CH3OH adsorbed on Ru(0001) precovered with 5.9 C2H5 per nm², 1.02 nm² cell | rev-vdW-DF2 | internal C-H bond length of the adsorbate 1.10 Å | internal C-O bond length of the adsorbate 1.43 Å | internal O-H bond length of the adsorbate 0.97 Å
SiH3CH3 on N(CH3)2-covered, Si-terminated TaSi2(10-12) (N(CH3)2 coverage 3.9 nm⁻²), periodic surface cell of 1.53 square nanometres | rev-vdW-DF2 (remark: an adsorbed state may be short-lived) | internal C-H bond length of the adsorbate 1.10 Å | internal C-Si bond length of the adsorbate 1.88 Å | longest silicon-hydrogen bond length in the adsorbate 1.50 Å
Al(CH3)BrCl adsorbed on Al-terminated D023-ZrAl3(110) | rev-vdW-DF2 | internal C-H bond length of the adsorbate 1.10 Å | internal Al-Cl bond length of the adsorbate 2.38 Å